DFT (PBE) run on intermetallic Y2In (#194), (11-20) surface, 8.0 Å film (remark: doubtful: it includes the strain energy of another functional's geometry) finished: surface energy per unit area = 0.93 J m⁻²